β-manganese pyrovanadate by r2SCAN+U (remark: without LO-TO splitting) -> top zone-centre optical mode 877 cm-1
W3MoSe8 (space group P-6m2) by HSE06 -> calculated min. direct gap 1.64 eV
MnGa4 (space group Im-3m), (411) surface by r²SCAN -> specific surface energy 1.2 J/m²
orthorhombic manganese tellurite (space group No. 62) by r2SCAN+U -> Λ$_{50}$ (r2SCAN+U phonon BTE, 300 K) 12.8 nm, four-phonon contribution to the total scattering rate of heat-carrying phonons at 300 K (BTE, r2SCAN+U) 7.9 %
MgSnO3 (space group R3c) by r2SCANh -> ε(0) 10 [observed: MgSnO3 (phase not stated): static permittivity 33 (ceramic, 293 K, at 1 MHz)]
rhombohedral lead metastannate (space group No. 148), temperature: 900, carriers: electrons, doping: 19 by AMSET, without screening, in r2SCAN with spin-orbit coupling -> AMSET electron drift mobility at T = 900 K 2 cm²/(V s), AMSET thermopower at n = 10¹⁹ cm⁻³ and T = 900 K -568 uV/K, maximum n-type power factor at 900 K (AMSET) 6.5 μW/(cm K²)
monoclinic Ba$_{3}$In$_{2}$P$_{4}$ (space group No. 15) by r2SCAN's bands fitted to HSE06's (with spin-orbit coupling) -> HSE06 band gap of the underlying bands, including spin–orbit coupling 1.82 eV
InGeTe3 (space group R-3) by vdW-DF-cx -> ρ 6.12 g/cm³, energy above the convex hull of competing phases 6 meV per atom
spinel Y$_{2}$MgTe$_{4}$, temperature: 300 by Boltzmann equation in the hybrid HSE06 -> mean phonon thermal conductivity at 300 K from Boltzmann transport with the HSE06 hybrid functional 3.47 W m-1 K-1, lattice thermal conductivity along the least conductive direction at 300 K (BTE, HSE06) 3.47 W m-1 K-1, highest-to-lowest directional ratio of lattice thermal conductivity κ$_{l}$ at 300 K obtained by solving the BTE with HSE06 1.00, mean relative phonon linewidth at 300 K (BTE, HSE06) 1.19 %, relative coherence contribution to the lattice thermal conductivity at 300 K (BTE, HSE06) 3.47 %
rhombohedral calcium magnesium oxide (space group No. 166) by r²SCAN -> V/N 11 Å^3/atom
orthorhombic vanadium(III) oxide (space group No. 73) by r2SCAN+U with independent particles and r2SCAN+U's gap, at long wavelengths -> Δn(ω→0) in the IPA 0.056, independent-particle refractive index in the long-wavelength limit 2.47
monoclinic sulfur (space group No. 15) by HSE06+D3 -> formation energy 0.0 eV atom⁻¹ [observed: S (monoclinic, P21/c): formation enthalpy 0.297 kJ/mol (298 K, relative to rhombic sulfur)]
Sr5Ge2Bi (space group I4/mcm) by r²SCAN -> ρ 4.79 g/cm³, energy above the convex hull of competing phases -10 meV per atom, cohesive energy (E$_{coh}$) 3.21 eV atom⁻¹, DOS at the Fermi level 0.04 per eV per atom
tetragonal Li$_{2}$MgF$_{4}$ (space group No. 91), (001) slab by r2SCAN+rVV10 -> specific surface energy 0.8 J/m²
AgMgGaSe3 (space group I-42d) by an optimally tuned hybrid (PBE-based, with a spin-orbit correction) -> calculated difference between the minimum direct gap and the fundamental gap with the optimally tuned hybrid functional 0.00 eV
orthorhombic Ir$_{2}$ZrSi (space group No. 62), (110) slab by r²SCAN -> WF 4.6 eV
orthorhombic Ca$_{3}$Bi$_{4}$ (space group No. 63), (113) slab by r²SCAN (remark: perhaps lowered by a distortion) -> specific surface energy 0.4 J/m²
cubic C$_{5}$N$_{4}$ (space group No. 217), (211) slab by r²SCAN -> specific surface energy 0.1 J/m²
rhombohedral Sr$_{2}$PCl (space group No. 166), temperature: 300, mass of: Cl, mass: 40.0 by Boltzmann equation in r2SCAN+rVV10, with Cl's mass set to 40 -> average lattice thermal conductivity at 300 K (BTE, r2SCAN) with the atomic mass of one element changed 2.73 W m-1 K-1, largest principal value of the r2SCAN BTE lattice thermal conductivity tensor at 300 K with the mass of one element artificially altered 3.29 W m-1 K-1, r2SCAN BTE phonon thermal conductivity κ$_{ph}$ in the direction of poorest heat conduction at 300 K, with one element assigned a different mass 1.62 W m-1 K-1, ratio of maximum to minimum directional lattice thermal conductivity at 300 K from the Boltzmann transport equation with r2SCAN and an altered atomic mass for one element 2.03, κ$_{lat}$ (avg., isotopically pure, 300 K, r2SCAN-BTE, mass of one element modified) 2.75 W m-1 K-1, mean fractional linewidth ⟨Γ/ω⟩ at T = 300 K from the phonon BTE (r2SCAN, one element assigned a different mass) 2.35 %
monoclinic Pb$_{2}$Bi$_{2}$O$_{2}$S$_{3}$ (space group No. 12), temperature: 900, bands: hse06, carriers: electrons, doping: 19 by strained cells' levels (r2SCAN, without spin-orbit coupling) -> electron deformation potential 3.5 eV
tetragonal Sr$_{2}$CuO$_{4}$ (space group No. 139) by r²SCAN -> formation energy -2.0 eV atom⁻¹
kesterite Ag$_{2}$GeS$_{4}$Zn (space group I$\bar{4}$, tetragonal) by HSE06 -> calculated min. direct gap 2.16 eV [observed: Ag2GeS4Zn (tetragonal, I-42m): band gap 2.5 eV]
monoclinic Ti$_{3}$SnO$_{8}$ (space group No. 10) by r²SCAN -> formation energy -2.9 eV atom⁻¹
monoclinic Ti$_{3}$GeO$_{8}$ (space group No. 10) by HSEsol -> V/N 10 Å^3/atom